Simulation summary

## surface reaction Al(N(CH3)2)2(ads) + RuCl4(ads) → Al(N(CH3)2)2Cl(ads) + RuCl3(ads) on Al-terminated RuAl(100)
harmonic transition-state theory on r²SCAN+rVV10//rev-vdW-DF2 results
remark: the same calculation in rev-vdW-DF2 missed its lab check on barriers; a bond is so stretched that an adsorbate may be little more than its pieces; close to its periodic image, so may depend on the cell's size
log10(k_rev/s⁻¹) at 300 °C, per site at unit coverages: 4.5

## Pt-doped (10-12)[1-210] symmetric tilt GB in hcp Ru, one solute atom per 0.69 nm²
r2SCAN meta-GGA results
remark: not checked against measurements
energy change on moving the solute from a substitutional site in bulk Ru to its most stable site on either fracture surface: -0.80 eV

## gaseous Sn(OH)(Me-amd)⁻, doublet, rearranged, anion of: (N,N'-dimethylacetamidinato)(hydroxo)tin
ωB97X-D3(BJ) results
Sn–O distance: 2.068 angstrom
distance between the closest pair of tin and nitrogen atoms: 2.192 angstrom

## process WH2F3(g) + e⁻ → WH2F2(g) + F⁺(g) + 2e⁻
B2GP-PLYP-D3(BJ)//ωB97X-D3(BJ) results
remark: not checked against measurements; a ground state's spin is unsure
reaction threshold energy from thermochemistry at 0 K: 22.13 eV

## InGaZnO4 (P2/m), interstitial F next to interstitial H, with its cations ordered, net spin 1 μB at charge +1 and 0 μB at charge 0
r²SCAN + one-dimensional multiphonon theory with HSE06 coupling results
remark: the same atoms are lower as another defect; one charge would lose its carrier to a band; the carrier changes its orbital on the way; other routes probably dominate; such values missed their lab check badly, and real capture can be far faster
electron trapping cross-section at 300 K, direct multiphonon mechanism, trap charge +1 before capture: 3e-17 cm²

## clean Si(001)-2×1 at an in-plane strain of +1.5%, reaction BH3(g) → BH2* + H* (dissociative adsorption) at the two atoms of one dimer (bare Si and bare Si), 2.44 nm² cell
r²SCAN+rVV10 results
remark: this method missed its lab check on barriers
activation energy from the adsorbed state: 0.08 eV
transition-state energy relative to the separated reactants: -2.15 eV
reverse barrier: 0.03 eV

## aqueous conversion of [Ba(C2H6O7P2)(H2O)6] (distorted capped square antiprismatic, singlet, ligand bound by 1 alcohol OH and 2 phosphoryl O, protonated at coordinated alcohol O and phosphoryl O ×2) to [Ba(C2H6O7P2)(H2O)7] (capped square antiprismatic, singlet, ligand bound by 2 phosphoryl O, protonated at alcohol O and phosphoryl O ×2), balanced by liquid water; ligand, in any protonation state: 1-hydroxyethane-1,1-diphosphonate
ωB97M-V/SMD//B3LYP-D4 with no outer waters results
remark: not checked against measurements
standard free energy change ΔG° at 25 °C: 17.2 kJ mol⁻¹

## hydrogenated amorphous silicon carbon nitride (SiCN:H) with 21 at.% H (model composition Si46N32C26H28), reaction Si-N + HF → Si-F + H-N of one molecule with one Si-N bond, at one 1.77 Å bond picked for a low transition state, with the attacked Si bonded to 1 H and 3 N, and the leaving N to 3 Si at angles of 113° and 116° to the bond, before the molecule comes
r²SCAN+rVV10 results
remark: the glass is a bond-switching model
net atomic charge on the attacked Si (Bader): 2.99 e
AIM charge on the departing nitrogen atom: -2.31 e

## WSi2 (tungsten disilicide) (I4/mmm), glide on (110) with slip vector 1/2[1-11], between atomic planes 2.29 Å apart, under 2% compressive biaxial strain in the plane
RPBE on r²SCAN geometries results
remark: not checked against measurements
unstable stacking fault energy γ_usf with in-plane relaxation also allowed: 1986 mJ/m²

## M-phase (P21/c) HfO2 (110) film with 12 layers of metal ions and vacuum on both sides, bare
r²SCAN+rVV10 results
remark: not checked against measurements
average surface M–O_2c bond length: 1.98 angstrom
average Bader charge of 2-fold coordinated surface O: -1.25 e
average surface M–O_3c bond length: 2.10 angstrom
average Bader charge of 3-fold coordinated surface O: -1.31 e

## V_O defect in amorphous In-Ga-Zn oxide, In/Ga/Zn = 4/2/3
HISS results
remark: a learned potential made the glass; not checked against measurements
standard deviation across samples of the thermodynamic (+2/0) transition level, each charge state at its most stable site: 0.14 eV

## the gas-phase dissociative electron attachment e⁻ + AlMe(Me-amd) → AlMe + Me-amd⁻, Me-amd: N,N'-dimethylacetamidinato
B2GP-PLYP-D3(BJ)//ωB97X-D3(BJ) results
remark: not checked against measurements
reaction threshold energy from thermochemistry at 0 K: 1.73 eV

## bixbyite indium oxide (Ia-3), nitrogen–nitrogen complex (N_O–N_O), charge +1, spin 1/2, about C2 symmetry, nucleus: In with 5 O at 2.11 to 2.24 Å and 1 N at 2.30 Å, 2.3 Å from the atom with the most spin, mean of 2 alike
HSE06 hybrid DFT results
remark: rough, as it's sensitive to the k-mesh; the isotropic part lacks core polarization
Fermi contact hyperfine parameter a of ¹¹⁵In: -41.5 MHz
b(¹¹⁵In) (A∥ = a + 2b): 4.66 MHz

## CaPdPb (Pnma), r2SCAN structure, axes b < a < c
r2SCAN meta-GGA results
specific Sharvin conductance, (001) plane: 0.389 ×10¹⁵ S/m²
specific Sharvin conductance, (100) plane: 0.311 ×10¹⁵ S/m²
specific Sharvin conductance, (010) plane: 0.377 ×10¹⁵ S/m²
specific Sharvin conductance, (110) plane: 0.360 ×10¹⁵ S/m²
specific Sharvin conductance, (101) plane: 0.371 ×10¹⁵ S/m²
specific Sharvin conductance, (011) plane: 0.396 ×10¹⁵ S/m²

## a-In-Zn-O (cation ratio In:Zn = 1:2), In atom (bonded to 5 O; 3.91 Å from the defect) (the lower in shift of 2 such) at an O vacancy (charge 0; the missing O was bonded to 2 In and 3 Zn; nearest metals Zn at 2.0 Å, In at 2.0 Å, Zn at 2.1 Å, In at 2.2 Å and Zn at 2.5 Å)
r2SCAN meta-GGA results
remark: not checked against measurements; a learned potential made the glass; it may ionize in a larger cell; with the core hole its sign may differ
initial-state In 1s binding energy relative to the average for indium in the defect-free film: -0.07 eV
defect-induced initial-state shift in the In 1s binding energy of the same atom: -0.06 eV

## the reaction Co(C2H5)Cl* → CoCl* + C2H5* on Co(0001)
rev-vdW-DF2 results
Co-C bond length in the transition state (breaking bond): 2.75 angstrom
magnitude of the TS imaginary frequency with the slab atoms held fixed: 146 cm⁻¹
total net Bader charge of the adsorbed species in the TS geometry: -0.46 e
ZPE correction to Ea,fwd: -0.03 eV

## amorphous Zn2SiO4 with one added Ru atom, charge +3, mean over cells' lowest sites
r2SCAN meta-GGA results
remark: a learned potential made the glass
Ru Bader charge: 1.58 e
net spin magnetization: 1 Bohr magnetons

## gas-phase dissociative electron attachment e⁻ + SeCl(OMe) → SeCl + OCH3⁻
CCSD(T)//ωB97X-D3(BJ) results
remark: not checked against measurements
reaction threshold energy from thermochemistry at 0 K: 0.85 eV

## Si3N4 (amorphous, 4.3 NH2 + 4.3 NH per nm²), Cl atom (in Cl3Hf; bonded to Hf; one of 3 alike) of the adsorbed product of the step N-H* + HfCl4 → N-HfCl3* + HCl, coverage 0.86 per nm²
r²SCAN on r²SCAN+rVV10 geometries results
remark: one small patch, and a learned potential made the glass; the surface is metastable, as it has a lower form; the product may have lower forms
initial-state Bader charge of Cl (no core hole): -0.69 e
QTAIM charge of Cl in the presence of the core hole, including the hole's charge: 0.05 e
number of electrons gained by the adsorbate on core-hole formation from Bader analysis, which overestimates the charge transfer: 0.18
peak-to-peak variation of the initial-state chlorine 2p3/2 shift among like atoms: 0.56 eV

## gaseous ZnMe(NC4H8), name: methyl(pyrrolidino)zinc
r²SCAN-D4//ωB97X-D3(BJ) results
remark: not checked against measurements; the ion is at best metastable
AEA: -0.15 eV
first VDE of the corresponding monoanion: 0.77 eV

## clean (0001) facet of α-phase Al2O3, ordered monolayer of the sulfonic acid C4H10O3S (R-SO3H → RSO3* + H*, R = butyl, H* on a surface anion), 3.41 molecules per nm², 2 per cell
rev-vdW-DF2 results
n(gauche) for the tail bonds: 0 per cell
average number of bonds between adsorbate and surface, Nb: 1.5 per molecule
mean O_ads–Al_surf bond length: 1.83 angstrom

## the gas-phase ligand exchange MoO2Cl2 + AlH3 → MoH(O)2Cl + AlH2Cl
transition-state theory with Eckart tunneling on CCSD(T)//ωB97X-D3(BJ) results
remark: not checked against measurements; in ωB97M-V at 300 °C it's limited by collisions, so only an upper bound; overstated, as the saddle lies below the reactants; its basis overbinds saddles with such heavy atoms, so the barrier is probably too low
decadic logarithm of the reaction rate constant in cm³ per molecule per second at 100 °C in the high-pressure limit: -9.4
decadic logarithm of the reaction rate constant in cm³ per molecule per second at 200 °C in the high-pressure limit: -9.3
decadic logarithm of the reaction rate constant in cm³ per molecule per second at 300 °C in the high-pressure limit: -9.4
decadic logarithm of the reaction rate constant in cm³ per molecule per second at 400 °C in the high-pressure limit: -9.7

## transition state of the gas-phase reaction Al(CH3CH(CH3)O)(CH3)2 + SiH3NHSiH3 → Al(CH3CH(CH3)O)(N(SiH3)2)(CH3) + CH4, singlet path; second reactant: a molecular model of an imide bridge; surface modeled: silicon nitride
ωB97X-D3(BJ) results
magnitude of the imaginary vibrational frequency: 1482 cm⁻¹
Al–H bond length (additional bond between the reactants): 1.77 angstrom
Mayer bond order of the extra aluminum–hydrogen bond connecting the two reactant fragments: 0.19
q_Hirshfeld (first reactant fragment): 0.03 e

## an isolated pair of neutral V and Se atoms, lowest electronic state found, positive if the Se end is positive
scalar-relativistic r²SCAN results
dipole moment at a separation of 2 Å: -4.62 D

## CH3CH2OH(ads) → CH3CHOH(ads) + H(ads) on Mo(110) at a F precoverage of 10.7 nm⁻², 1.12 nm² cell
RPBE//rev-vdW-DF2 results
remark: the layer has a lower arrangement that the search missed; the barrier may be too high, as the path starts above the reactants' lowest state; the layer rearranges into a higher form than its reference, and a lower one may exist; any barrier to entering the layer is left out
energy of the activated complex relative to the reactant in the gas phase: 1.12 eV

## an isolated pair of neutral Ne and Br atoms, lowest electronic state found
scalar-relativistic r²SCAN results
E_HOMO at R = 1.6 Å: -5.16 eV
E_HOMO at R = 1.8 Å: -6.67 eV
E_HOMO at R = 2 Å: -7.33 eV
E_HOMO at R = 2.2 Å: -7.48 eV
E_HOMO at R = 2.4 Å: -7.58 eV
E_HOMO at R = 2.6 Å: -7.65 eV

## C14 Mg2Sr, r2SCAN structure
r2SCAN meta-GGA results
specific Sharvin conductance, (0001) plane: 0.327 ×10¹⁵ S/m²
specific Sharvin conductance, (10-10) plane: 0.360 ×10¹⁵ S/m²
specific Sharvin conductance, (11-20) plane: 0.375 ×10¹⁵ S/m²
specific Sharvin conductance, (10-11) plane: 0.372 ×10¹⁵ S/m²

## anatase TiO2:Hf (4 Hf_Ti per 8 f.u.), one quasi-random cell, stress-free, space group P21, the ideal anatase cell's axes a ≤ b
r²SCAN+rVV10 results
remark: this method missed its lab check; the cell is polar, so this may be a frozen ferroelectric's response
frequency of the a-polarised soft phonon: 39 cm⁻¹
soft-mode frequency ωs in the b direction: 39 cm⁻¹
soft-mode frequency along the c axis: 94 cm⁻¹
soft-mode fraction of the ionic dielectric tensor component ε_ion,aa: 0.17
relative weight of the soft mode in the phonon part of the permittivity (E ∥ b): 0.17
fraction of the c-axis ionic permittivity due to the soft mode: 0.14

## a-InGaZnO (In:Ga:Zn = 2:1:1), In atom (bonded to 6 O; 2.91 Å from the defect) at interstitial H (charge +1; as a hydroxyl; nearest metals Zn at 2.4 Å, In at 2.6 Å, Zn at 2.6 Å, Ga at 2.7 Å and In at 2.8 Å)
r2SCAN meta-GGA results
remark: not checked against measurements; a learned potential made the glass; includes a lasting rearrangement of the glass; without the cell's charged background, about 0.2 eV higher per unit of positive charge; with the core hole its sign may differ
initial-state In 1s binding energy relative to the average for indium in the defect-free film: -0.41 eV
defect-induced initial-state shift in the In 1s binding energy of the same atom: -0.14 eV

## reaction of HF with Sc(OH)F(H2O)–OSc(OH)2(H2O) (model compound for Sc2O3) that cleaves the Sc–O linkage in aqueous solution, 3 further explicit waters, etchant at 1 mol/L, an alternative to the lowest path found, a path on which the metal first binds the new group
LC-ωPBE-D3(BJ)/SMD//B3LYP-D4 results
remark: this method missed its lab check; the metal has fewer neighbors than in many solids, so may react far more easily than its film; the metal may hold too few waters; ωB97M-V's barriers on metals are below measured ones; forms with a further bridge, which can be much lower, were left out
ΔG‡ at 25 °C (maximum rise in G from the reactants or any prior minimum): 50.4 kJ mol⁻¹

## hexafluoroacetylacetone (enol) adsorbed on hydroxylated monoclinic ZrO2(-111), with 4.5 bridging OH per nm², coverage 0.75 per nm², intact
r²SCAN+rVV10 results
remark: at best metastable, as a reacted form is lower in r2SCAN+rVV10; a bond of the surface opens
closest bonding distance of adsorbate O to surface Zr: 2.15 angstrom
closest bonding distance of adsorbate C to surface O: 1.47 angstrom

## shorted metal-ferroelectric-metal structure of Pca2_1 HfO2(001) with Ta-terminated TaC(111) as top and bottom electrodes, 8 cation planes thick, rock-salt TaC strained to fit the film, abrupt single-domain model, polarization counted from cubic fluorite, at the interface that the polarization points away from
r²SCAN+rVV10 results
remark: not checked against measurements
interfacial O–Ta contact density (O in the film, Ta in the electrode): 22.9 per nm²
smallest interatomic separation between film-side O and electrode-side Ta: 2.10 angstrom
average O(film)–Ta(electrode) contact distance: 2.23 angstrom
interfacial Hf–Ta contact density (Hf in the film, Ta in the electrode): 25.5 per nm²
smallest interatomic separation between film-side Hf and electrode-side Ta: 3.01 angstrom
average Hf(film)–Ta(electrode) contact distance: 3.51 angstrom